Calculated properties

Crystal, Symmetry, System, Functional, Remark, Result, experiment
cesium hexabromoplatinate (Cs2PtBr6), -, "(110) film, approximately 8 Å thick, indexed in the unit cell of the ordered structure", TPSS, -, ionization potential 6.46 eV, -
ordered Zr0.5Ti0.5O2, -, "(001) film, approximately 8 Å in thickness, {001}-oriented with respect to the parent tetragonal axes", HSE06, -, electron affinity 3.25 eV, -
In4AlAs5, Cm, -, r2SCAN, -, a 14.11 Å; cell parameter along the b axis 4.256 Å; unit cell dimension c 10.42 Å, -
GeSb2Se2Te2, No. 160, "neutral interstitial antimony (Sb_i), 28-site supercell", vdW-DF-cx, -, calculated HOMO-LUMO energy gap ΔEHL 0.000 eV, -
ordered In0.25Al0.75N, No. 156, "(11-20) surface plane, 6.4 Å thick", PET-OMAD-S (machine-learned potential), -, γ_surf 1.79 J/m^2, -
ordered AlAs0.875Sb0.125, No. 5, "zinc substitutional on aluminum (Zn_Al) (site 2 of 4), 1 of 16 replaced", PET-OMat-S (machine-learned potential), -, substitutional energy 0.79 eV, -
orthorhombic tin selenide, No. 62, "sheet, 3-layer", HSEsol, -, calculated minimum direct band gap 1.334 eV, bulk SnSe (Pnma): smallest direct gap 1.3 eV
strontium stannate (SrSnO3), No. 74, "neutral tin vacancy (V_Sn), 30-atom simulation cell, with respect to the elemental phases", PBEsol, -, defect formation enthalpy ΔHf 11.21 eV, -
InGaS2, R3m, "sheet, 1 layer", PET-OMAD-S+D3(BJ) (machine-learned potential), -, cleavage energy 0.46 J/m^2, -
PtSTe, No. 164, -, r²SCAN+D3(BJ), -, N(E) within ~0.4 eV of EF 0.370 states/eV per atom, -
ordered In0.25Al0.5Ga0.25As0.75Sb0.25, No. 8, -, LDA, -, calculated minimum direct band gap 0.397 eV, -
ordered In0.5Al0.5Sb, No. 160, "(11-20) surface plane, 4.5 Å thick", PBE, doubtful: it includes the strain energy of another functional's geometry, γ_surf 0.34 J/m^2, -
Al6As2PSb3, No. 8, -, PBE, doubtful: it includes the strain energy of another functional's geometry, formation energy per atom -0.30 eV per atom, -
V10B4PbSi, I422, -, PBEsol, -, formation energy per atom -0.48 eV per atom, -
Ge5SSe2Te2, R3m, -, PBEsol, -, a 3.991 Å; unit cell dimension c 50.04 Å; theoretical density 5.835 g/cm3; mean NN distance 2.709 Å; minimum distance between any two atoms 2.591 Å, -
α-germanium nitride, -, "oxygen substitutional on nitrogen (O_N) (site 4 of 4), 1 of 16 replaced", PBE, doubtful: it includes the strain energy of another functional's geometry, substitutional energy -0.61 eV, -